When a B dopant on an Al site complexed with interstitial N in wurtzite AlN (charge +1, spin 1, about Cs symmetry, nucleus: N with 1 N at 1.27 Å and 2 Al at 1.89 Å, part of the defect, 1.27 Å from the atom with the most spin) is calculated with HSE06 (remark: the ground state is unsure), the l = 1 component of the spin population in the atom's PAW sphere is 0.502 electrons. When an As dopant on a N site complexed with a P dopant on a N site in alpha-GaN (charge +1, spin 1/2, about C1 symmetry, nucleus: N with 4 Ga at 1.92 to 1.97 Å, 3.32 Å from the atom with the most spin) is calculated with HSE06, the l = 1 component of the spin population in the atom's PAW sphere is 0.044 electrons. We ran HSE06 on a Ru dopant on an Al site in α-Al2O3 (charge -2, spin 1/2, about C1 symmetry, nucleus: O with 4 Al at 1.79 to 2.09 Å, 4.31 Å from the atom with the most spin) (remark: this charge is never the stable one) and found that its l = 1 component of the spin population in the atom's PAW sphere is 0.001 electrons. When a La dopant on a Zr site complexed with a Si dopant on a Zr site in monoclinic ZrO2 (charge 0, spin 1/2, about C1 symmetry, nucleus: O with 3 Zr at 2.03 to 2.14 Å, 2.66 Å from the atom with the most spin) is calculated with HSE06 (remark: a lower, rearranged state exists), the l = 1 component of the spin population in the atom's PAW sphere is 0.032 electrons. We ran HSE06 on a C dopant on an O site complexed with a Sn dopant on a Hf site in monoclinic HfO2 (space group P2_1/c) (charge +1, spin 1/2, on the O site with 3 Hf at a mean 2.08 Å, about C1 symmetry, nucleus: O with 3 Hf at 2.10 to 2.16 Å, 2.72 Å from the atom with the most spin) (remark: this charge is never the stable one) and found that its l = 1 component of the spin population in the atom's PAW sphere is 0.025 electrons. We ran HSE06 on a Sc dopant on a Ti site in anatase TiO2 (charge 0, spin 1/2, about C2v symmetry, nucleus: Ti with 6 O at 1.83 to 2.09 Å, 2.09 Å from the atom with the most spin, mean of 2 alike) (remark: a lower, rearranged state exists) and found that its l = 1 component of the spin population in the atom's PAW sphere is -0.003 electrons and its atomic d spin population ρ_d (PAW sphere) is -0.021 electrons. We ran HSE06 on a Hf dopant on a Ge site complexed with a vacant Ge site in quartz-type GeO2 (charge -1, spin 1/2, about C1 symmetry, nucleus: O with 1 Ge at 1.70 Å and 1 Hf at 2.10 Å, part of the defect, 2.51 Å from the atom with the most spin) and found that its l = 1 component of the spin population in the atom's PAW sphere is 0.021 electrons. When a B dopant on a Si site complexed with a Hf dopant on a Si site in beta-Si3N4 (charge 0, spin 1/2, about Cs symmetry, nucleus: N with 3 Si at 1.75 to 1.76 Å, 2.82 Å from the atom with the most spin, mean of 2 alike) is calculated with HSE06, the l = 1 component of the spin population in the atom's PAW sphere is 0.058 electrons.